{"compound": "AlSb2Te", "space_group": "P4/mmm", "system": "(113) surface plane", "method": "r²SCAN+rVV10", "surface energy [J/m2]": 0.32}
{"compound": "GaPr4Se3", "space_group": "Pm-3m", "method": "r²SCAN", "density [g/cm³]": 6.50, "energy above competing phases [meV/atom]": -14, "states at Fermi level [per eV per atom]": 0.28}
{"compound": "Ag4SiO4", "space_group": "P42/n", "method": "r²SCAN", "bulk modulus [GPa]": 72}
{"compound": "Y5CuTe4", "space_group": "I4/m", "method": "r²SCAN+rVV10", "bulk modulus [GPa]": 62}
{"compound": "PbSb2Te4", "space_group": "R-3m", "system": "temperature: 900, bands: hse06", "method": "Boltzmann transport at a constant relaxation time (r²SCAN's bands fitted to HSE06's, with spin-orbit coupling)", "Seebeck coefficient without doping at 900 K [μV/K]": 17}
{"compound": "DyBrF2", "space_group": "R-3m", "method": "HSE06+D3", "remark": "4f levels left out", "computed least direct gap [eV]": 6.34, "computed band gap with spin-orbit coupling [eV]": 6.09}
{"compound": "Al2CaO4", "space_group": "P21/m", "method": "r²SCAN", "lattice thermal conductivity in its best direction at 300 K by the Boltzmann equation in r2SCAN [W/(m K)]": 21.60}
{"compound": "ThOTe", "space_group": "P4/nmm", "method": "r²SCAN+rVV10", "shear modulus [GPa]": 55, "Young's modulus [GPa]": 135}
{"compound": "AlTi7N8", "space_group": "Fm-3m", "method": "r²SCAN", "volume [Å³/atom]": 9.3}
{"compound": "BiGaO4", "space_group": "Cmmm", "method": "HSE", "computed band gap [eV]": 1.09}
{"compound": "Ga2Nd2Ge", "space_group": "Cmcm", "method": "r²SCAN", "volume [Å³/atom]": 23.5}
{"compound": "Zr2SrBaO6", "space_group": "P4/mmm", "system": "start: r²SCAN", "method": "GW (G0W0 from r²SCAN)", "computed band gap [eV]": 5.35}
{"compound": "W2Y2O9", "space_group": "P21/c", "system": "(011) surface plane", "method": "r²SCAN", "surface energy [J/m2]": 0.96}
{"compound": "TaLuC2", "space_group": "R-3m", "system": "gap: HSE06", "method": "PBEsol, with independent particles", "thickness for an optical density of 3 at 193 nm [nm]": 53, "film's refractive index n at 193 nm": 2.26, "film's extinction coefficient k at 193 nm": 1.96}
{"compound": "InCu4Ca", "space_group": "F-43m", "method": "GGA-PBEsol", "computed band gap [eV]": 0.00}
{"compound": "LiLuF4", "space_group": "I41/a", "method": "PBE0", "net magnetic moment [μB/atom]": 0.00}
{"compound": "Ag7Rh", "space_group": "Fm-3m", "method": "r²SCAN, with independent particles", "film's extinction coefficient k at 365 nm": 2.31, "film's refractive index n at 365 nm": 1.23}
{"compound": "Ga4HgAs4S", "space_group": "R3m", "method": "HSE", "computed least direct gap [eV]": 1.08, "computed band gap with spin-orbit coupling [eV]": 0.97}
{"compound": "In4Au3K", "space_group": "P4/mmm", "system": "(113) surface plane", "method": "r²SCAN+rVV10", "surface energy [J/m2]": 0.70}
{"compound": "ZnGeAsP", "space_group": "Cc", "system": "temperature: 300, mass of: As, mass: 31.0", "method": "Boltzmann equation in r²SCAN, with As's mass set to 31", "share of the lattice thermal conductivity that is tunnelling between modes at 300 K by the Boltzmann equation in r2SCAN, with one element's mass changed [%]": 0.42, "share of the heat-carrying phonons' scattering that is by four-phonon collisions at 300 K by the Boltzmann equation in r2SCAN, with one element's mass changed [%]": 10.4, "free path beyond which half of the heat is carried at 300 K by the Boltzmann equation in r2SCAN, with one element's mass changed [nm]": 420.9, "lattice thermal conductivity along a at 300 K by the Boltzmann equation in r2SCAN, with one element's mass changed [W/(m K)]": 33.93, "lattice thermal conductivity along b at 300 K by the Boltzmann equation in r2SCAN, with one element's mass changed [W/(m K)]": 33.09, "lattice thermal conductivity along c at 300 K by the Boltzmann equation in r2SCAN, with one element's mass changed [W/(m K)]": 35.14}
{"compound": "Ni2SrF6", "space_group": "P-31m", "method": "HSE", "computed band gap [eV]": 6.34}
{"compound": "ThSrBa2Te7", "space_group": "Imm2", "system": "temperature: 300", "method": "HSE", "lattice thermal conductivity along c at 300 K by the Boltzmann equation in HSE06 [W/(m K)]": 0.44}
{"compound": "PbCo2Zr2", "space_group": "P4/mbm", "method": "r²SCAN", "net magnetic moment [μB/atom]": 0.00}
{"compound": "AsSeS", "space_group": "C2/m", "method": "HSE", "computed band gap [eV]": 0.72}